tetragonal La-Ni-Ga compound La2NiGa12 [P4/nbm], (001) surface, outermost layer 2 Ga, subsurface Ga / r2SCAN / surface energy γ: 0.98 J/m^2